Formula & System & Functional & Remark & Rice-Wang change in the work of separation per solute atom (negative if embrittling) (solute at its most stable site on either fracture surface) [eV] \\
\hline
O segregated at the Σ5 (210)[001] symmetric tilt grain boundary in fcc Ag & one impurity atom per 0.75 nm² & RPBE & only its sign in r2SCAN was checked against measurements & -0.47 \\